HSE06//r2SCAN+rVV10 gives originally adsorbate-free Ge(100) with buckled dimer rows in p(2×2) order, with 9.4 Cl nm⁻² added by adsorption (1.28 nm² cell) (remark: a rebuilt layer, which a real surface needn't reach; r2SCAN+rVV10 missed its lab check on level shifts) a VBM of the upper half of the slab vs. vacuum of -6.81 eV and a lowest unoccupied eigenvalue of the upper half of the slab, aligned to the vacuum level of -5.21 eV. r2SCAN+rVV10//rev-vdW-DF2 predicts that the reaction Rh(C2H4)2(Cp)* → Rh(C2H4)2* + (Cp)* on Rh(100) (remark: this method puts whole depositions too far uphill; an adsorbate's ring lies on the surface, and has nearly left its metal) has a ΔE_rxn (species adsorbed separately) of -1.26 eV. LAK on r2SCAN geometries gives an O atom (bonded to 1 In and 2 Ga; 3.24 Å from the defect) at interstitial H (charge -1; as H on metal; nearest metals Ga at 1.8 Å, In at 2.0 Å, In at 2.7 Å, Ga at 3.2 Å and In at 3.4 Å) in amorphous indium-gallium oxide (1:2 In:Ga) (remark: such values missed their lab check; a learned potential made the glass; usually not the lowest form at this charge) a C_Q(¹⁷O) of -4.98 MHz. PBEsol ΔSCF on r2SCAN+rVV10 geometries gives a surface Co atom (bonded to 9 Co, and to 2 C of the adsorbate; 0.1 Å above the adsorbate-free surface's top heavy atom; one of 3 alike) beside intact adsorbed thiophene on bare Co(0001) (coverage 1.19 per nm²) (remark: its lab check passed, but had no case like this; its calibration, in a metal, may not carry over; at best metastable, as a reacted form is lower; about the mean of a spin-split line) a binding energy of the Co 2p3/2 photoemission line (zero at the Fermi level, calibrated using one measured line) of 778.28 eV.